First-principles data

According to DFT-r2SCAN, Hf3P (No. 86) has an average volume per atom of 18.9 Å³/atom.